DFT results

Formula, Case, Theory, Remark, Result
"CH2CCH adsorbed on the O-precovered (13.0 nm⁻²), Ni/Si-terminated NiSi(111) surface", supercell area of 1.16 nm², rev-vdW-DF2, the surface itself rearranges; the layer rearranges into a lower form than its reference; an adsorbed state may be short-lived; the layer has a lower arrangement that the search missed; may include a further rebuilding of the surface, shortest C–Si bond length between adsorbate and surface 1.86 Å; shortest C–Ni bond length between adsorbate and surface 2.09 Å; longest C–C bond in the adsorbed species 1.50 Å
CH3 adsorbed on Mo/Si-terminated tetragonal MoSi2(110), -, rev-vdW-DF2, -, shortest C–Si bond length between adsorbate and surface 1.95 Å; shortest C–Mo bond length between adsorbate and surface 2.63 Å; shortest H–Mo bond length between adsorbate and surface 2.07 Å; length of the longest C-H bond within the adsorbed species 1.15 Å